At the PBEsol ΔSCF on r2SCAN+rVV10 geometries level, a surface N atom (bonded to 2 H and Si, and to Si of the adsorbate; level with the adsorbate-free surface's top heavy atom) beside intact adsorbed SiF4 on β-Si3N4(0001) surface with 6.0 NH2 and 6.0 NH groups per nm² (adsorbed at an areal density of 0.67/nm²) (remark: its lab check passed, but had no case like this) shows a N 1s binding energy (referenced to the vacuum level of the adsorbate-free surface, calibrated to one measured line) of 403.81 eV and a N 1s BE shift from the substrate signal of 3.26 eV. According to r2SCAN ΔSCF on r2SCAN+rVV10 geometries, an N atom (in a molecule with no bond to the surface; bonded to 2 H and C) of intact adsorbed aniline on amorphous SiO2 surface at a coverage of 4.1 Si-CH3 groups per nm² (adsorbed at an areal density of 0.69/nm²) (remark: its lab check passed, but had no case like this; one small patch, and a learned potential made the glass) has a N 1s binding energy (referenced to the vacuum level of the adsorbate-free surface, calibrated to one measured line) of 403.64 eV.